Calculated properties

RPA@r²SCAN run on Ti2TaIr (P4/mmm) finished: structural energy difference relative to the Ama2 form = 45.50 meV atom⁻¹